{"compound": "GaInAl2N4", "space_group": "C2/m", "system": "on the lattice of ScInAl2N4", "method": "DFT (PBEsol)", "Debye temperature from elastic constants [K]": 683.8}
{"compound": "In₂Al₆P₅As₃", "space_group": "P3m1", "method": "DFT-LDA", "conduction-band effective mass [mₑ]": 0.34}
{"compound": "ordered NiGe₀.₅Si₀.₅", "space_group": "Pmc2₁", "method": "DFT (r2SCAN)", "cell parameter a [angstrom]": 3.377, "cell parameter along the b axis [angstrom]": 5.707, "c [angstrom]": 5.229, "ρ [g/cm^3]": 7.188, "average nearest-neighbor distance [angstrom]": 2.292, "shortest Ni–neighbor distance in the first coordination shell [angstrom]": 2.268}
{"compound": "Mn₂PbAl", "space_group": "P4/mmm", "method": "HSE03", "DOS within ~0.2 eV of E_F [states/eV per atom]": 0.551, "near-E_F spin polarization [%]": -46.66}
{"compound": "CsLuZnF₆", "space_group": "P312", "method": "DFT (r2SCAN)", "cell volume per atom [A^3/atom]": 19.7}
{"compound": "Ag9Cu", "space_group": "C2/m", "system": "-1% uniaxial strain along [001]", "method": "PET-OMat-S (machine-learned potential)", "energy relative to the unstrained structure [meV/atom]": 0.274, "stress along the uniaxial loading direction (positive for tension) [GPa]": -0.495}
{"compound": "FeCu2Ga", "space_group": "P4/mmm", "system": "on the lattice of FeNi2Ga", "method": "DFT (PBEsol)", "remark": "doubtful", "magnetocrystalline anisotropy per atom (positive favours an easy axis over an easy plane) [meV/atom]": -0.046, "E_MCA/V (easy axis positive) [MJ/m³]": -0.646}
{"compound": "WV2O6", "space_group": "P42/mnm", "system": "-1.5% uniaxial strain along [100]", "method": "PET-OMat-S (machine-learned potential)", "energy relative to the unstrained structure [meV/atom]": 1.140, "stress along the uniaxial loading direction (positive for tension) [GPa]": -2.154}
{"compound": "Ta₂NiAs", "space_group": "P2₁/m", "system": "+1% biaxial strain parallel to (100)", "method": "MACE-MPA-0 (machine-learned potential)", "energy relative to the unstrained structure [meV/atom]": 3.471, "direction-averaged in-plane stress σ_ip (positive for tension) [GPa]": 3.640}
{"compound": "PdPt₂AsTe", "space_group": "P2₁/m", "method": "SCAN", "remark": "doubtful: it includes the strain energy of another functional's geometry", "formation enthalpy [eV/atom]": -0.31}
{"compound": "Zn3BeN2O", "space_group": "P4/mmm", "method": "MACE-MPA-0 (machine-learned potential)", "incompressibility [GPa]": 148}
{"compound": "Co₂Ga₂Se₅", "space_group": "P3̄m1", "system": "1.5 GPa", "method": "rVV10", "remark": "doubtful", "DOS within ~0.2 eV of E_F [states/eV per atom]": 0.272}
{"compound": "lanthanum lutetium oxide", "space_group": "P3m1", "system": "uniaxially strained by -0.75% along [112̄0]", "method": "PET-OMAD-S (machine-learned potential)", "remark": "doubtful: it relaxed to a cell whose proportions differ from the given one's by over 8%", "cell volume per atom [A^3/atom]": 14.1}
{"compound": "Hf₃NbC₂N₂", "space_group": "R3m", "method": "PET-OMat-S (machine-learned potential)", "cell volume per atom [A^3/atom]": 11.9}
{"compound": "NaScBi2O6", "space_group": "R3", "method": "DFT (PBEsol)", "conduction-band effective mass [mₑ]": 0.50}
{"compound": "VCoSi", "space_group": "R3̄m", "method": "DFT (PBEsol)", "formation enthalpy [eV/atom]": -0.25}